Calculations on a Cl atom (in Cl3HTa; bonded to Ta; Cl-Ta 2.25 Å) of the adsorbed product of the step O-TaCl4* + SiH4 → O-TaHCl3* + SiH3Cl (earlier: TaCl5 binds at O-H and loses Cl as HCl) on hydroxylated α-cristobalite SiO$_{2}$(101) (single silanols, 4.9 OH/nm²) (adsorbed at an areal density of 0.61/nm²) with r²SCAN on r²SCAN+rVV10 geometries (remark: the product may have lower forms) yield a Bader charge of Cl (ground state) of -0.48 e, a Bader charge of Cl (with the core hole, counting its charge) of 0.15 e and an adsorbate's gain of Bader electrons with the core hole (which overstates the charge transfer) of 0.18.

Calculations on an O atom (neighbours In at 2.15 Å (which has 6 O), In at 2.18 Å (5 O), In at 2.21 Å (5 O), In at 2.26 Å (5 O), Zn at 2.47 Å (4 O); 2.55 Å from the defect) at interstitial H (charge -1; as H on metal; nearest metals Zn at 1.7 Å, In at 1.9 Å, Zn at 2.9 Å, In at 2.9 Å and In at 3.4 Å) in a-InGaZnO$_{4}$ (low density, 5.53 g/cc) with HSE06 on r²SCAN geometries (remark: such values missed their lab check; a learned potential made the glass; usually not the lowest form at this charge) yield a quadrupole coupling C_Q of ¹⁷O of -0.61 MHz and a field-gradient asymmetry η of 0.54.

Calculations on the point defect $\mathrm{Be_{Si}}$ in diamond cubic elemental silicon with r²SCAN with HSE06 band edges (remark: may be too deep; only probably shallow) yield a transition level above valence band (0/-1) of 0.20 eV and a transition level below conduction band (0/-1) of 0.94 eV. Experimentally, Si (Fd-3m) has a defect level above the valence band of 0.42 eV (for Be, acceptor).

With LDA on r²SCAN+rVV10 geometries, we obtain for a free-standing (01-11) film of 6 cation layers cut from hexagonal (P-3m1) La2O3 (hkl for a 3.9 × 3.9 × 6.1 Å cell, ε$_{biax}$ = -2%, bare) (remark: not checked against measurements) a surface energy (mean of both faces, relative to the equally strained crystal) of 0.83 J/m2, an energy relative to the bulk hexagonal (P-3m1) phase without strain of 219.8 meV per cation, an energy of the equally strained crystal that it was cut from relative to the bulk hexagonal (P-3m1) phase without strain of -5.9 meV per cation and a magnitude of the difference between its faces' vacuum levels of 0.00 eV.

Calculations on an ordered monolayer of the thiol C18H38S (R-SH → RS* + ½ H2, R = octadecyl) on pristine (110) facet of Mo (3.58 molecules/nm², 1 per cell) with r²SCAN+rVV10 on rev-vdW-DF2 geometries (remark: this kind of calculation missed its lab check; such changes were mostly too negative) yield a change in work function on coating of -1.68 eV.

With transition-state theory on r²SCAN+rVV10, we obtain for (tert-butyl)(dimethylamino)dimethylsilane adsorbed on a-HfO$_{2}$ (6.7 OH/nm²) (1.19 nm² supercell, gas pressure 10 Pa) (remark: not checked against measurements; one patch of a glass that a learned potential made) a log10 of the equilibrium fractional coverage by the intact molecule, ignoring reactions (250 °C) of -4.7.

Calculations on the dissociation of adsorbed CH$_{3}$OH into adsorbed CH$_{3}$O and H on Ru(10$\bar{1}$1) with harmonic transition-state theory on optB88-vdW//rev-vdW-DF2 (remark: the same calculation in rev-vdW-DF2 missed its lab check on barriers) yield a log10 of the forward rate constant in s⁻¹ (200 °C) of 8.7, a log10 of the forward rate constant in s⁻¹ (300 °C) of 9.4, a log10 of the forward rate constant in s⁻¹ (400 °C) of 9.9, a log10 of the backward rate constant in s⁻¹ (300 °C, per site at unit coverages) of 1.4 and a log10 of the reaction probability per collision from the gas (300 °C) of -0.1.

Calculations on the gas-phase oxidative addition RhCl(CO)2 + HI → RhHClI(CO)2 with PBE0-D3(BJ)//ωB97X-D3(BJ) (remark: the same calculation in ωB97M-V missed its lab check on activation energies) yield an activation enthalpy at 298 K (from separated reactants, singlet path) of -55.1 kJ/mol.

With B2GP-PLYP-D3(BJ)//ωB97X-D3(BJ), we obtain for the gas-phase dissociative electron attachment e⁻ + Ge(NMe2)3 → Ge(NMe2)2 + NMe2⁻ (remark: not checked against measurements) a thermochemical threshold energy at 0 K of 0.62 eV.

With r²SCAN+rVV10, we obtain for amorphous Al$_{2}$O$_{3}$ with 0.9 HCl nm⁻² adsorbed on the clean surface (1.11 nm² slab cell) (remark: a rebuilt layer, which a real surface needn't reach; from a provisional projection; one patch of a glass that a learned potential made) a mean ICOHP of the intact back bonds to Al before the modification (surface O bonded to 1 H of the added atoms) of -7.38 eV and a mean ICOHP of the intact back bonds to Al after the modification (surface O bonded to 1 H of the added atoms) of -5.24 eV.

Calculations on the gas-phase formation of MoO(SiHCl$_{2}$)Cl$_{3}$ and HCl from MoOCl$_{4}$ and SiH$_{2}$Cl$_{2}$ by silylation with PBE0-D3(BJ)//ωB97X-D3(BJ) (ωB97X-V for some structures) (remark: not checked against measurements) yield an activation enthalpy at 298 K (from separated reactants, singlet path) of 113.0 kJ/mol.

With optB88-vdW//rev-vdW-DF2, we obtain for atomic Cl adsorbed on Al/Ni-terminated NiAl(110) precovered with 7.5 AlCl per nm² (slab cell with a surface area of 0.94 nm²) (remark: the same calculation in rev-vdW-DF2 missed its lab check on clean surfaces; the layer rearranges into a higher form than its reference, and a lower one may exist; an adsorbed state may be short-lived) an adsorption energy (negative if bound) of -2.04 eV and a change in adsorption energy from the clean surface (positive if weaker) of 1.24 eV.

With RPBE + defect scattering theory, we obtain for off-center substitutional B at the V site in hexagonal vanadium disilicide (VSi$_{2}$) (space group P6$_{2}$22) (remark: not checked against measurements; only the initial slope, as a whole at.% may add far less) a residual resistivity in the dilute limit (averaged over directions) of 61.5 μΩ cm per at.%.

Calculations on YIr4B4 (space group P42/n) (r2SCAN structure) with r2SCAN meta-GGA yield a mean Fermi velocity of 3.72 ×10⁵ m/s.

Calculations on F on O's site in amorphous In-Ga oxide (In:Ga = 3:1) with HSE06 (relaxed in HSE06) (remark: a learned potential made the glass; not checked against measurements) yield a standard deviation over sites of the reaction energy of filling the O vacancy (from ½F2, charge +2 when empty and +1 when filled, Fermi level at the conduction band minimum) of 0.43 eV.

With optB88-vdW//rev-vdW-DF2, we obtain for the reaction CH2C* → CH2* + C* on Si-terminated TaSi2(10-12) (remark: not checked against measurements; the surface itself rearranges) a reaction energy (each species adsorbed separately) of 0.51 eV.